First-principles data

wurtzite GaN with As on 4.17% of the anion sites, stress-free, Ga48N46As2 cell by r²SCAN (remark: the same calculation in r2SCAN+rVV10 missed its lab check) => ε∞ (E ⊥ c) 5.69, high-frequency dielectric constant parallel to the c axis 5.96
wurtzite GaN alloyed with Be and Hf at 4.17% and 4.17% of the cation sites, respectively, stress-free, one quasi-random Ga44Be2Hf2N48 cell by HSE (remark: the same calculation in r2SCAN+rVV10 missed its lab check) => ε∞ (E ⊥ c) 5.14, high-frequency dielectric constant parallel to the c axis 5.30
wurtzite Zn0.67Mg0.33O with Ca on 16.7% of the cation sites, stress-free, one quasi-random Zn24Mg16Ca8O48 cell by HSE (remark: the same calculation in r2SCAN+rVV10 missed its lab check) => ε∞ (E ⊥ c) 3.23, high-frequency dielectric constant parallel to the c axis 3.28
wurtzite-type Zn₀.₆₇Mg₀.₃₃O containing Ga at 8.33% of cation sites and charge-balancing cation vacancies at 4.17% of cation sites, stress-free, one quasi-random Zn26Mg16Ga4O48 cell by r²SCAN (remark: the same calculation in r2SCAN+rVV10 missed its lab check) => ε∞ (E ⊥ c) 3.55, high-frequency dielectric constant parallel to the c axis 3.61
wurtzite ZnO with Na on 8.33% of the cation sites and Sc on 8.33% of the cation sites, stress-free, one quasi-random Zn40Na4Sc4O48 cell by r2SCAN+rVV10 (remark: this method missed its lab check) => ε∞ (E ⊥ c) 4.10, high-frequency dielectric constant parallel to the c axis 4.15